{"formula": "ZnSiSb2", "sg": "I-42d", "xc": "LDA", "E_form [eV per atom]": 0.05}